DFT results

According to r²SCAN with HSE06 band edges, the Sn$_\text{In}$ defect in monoclinic ordered CuInTe$_{0.5}$S$_{1.5}$ (C2) has an emission bandwidth at 300 K for hole capture by a center of charge 0 of 0.33 eV. At the r²SCAN+rVV10 with HSE06 band edges level, the O$_\text{Te}$ defect in cubic zinc telluride (ZnTe) (F$\bar{4}$3m) (under the most favorable growth conditions for the defect) shows a midgap formation energy of 1.78 eV.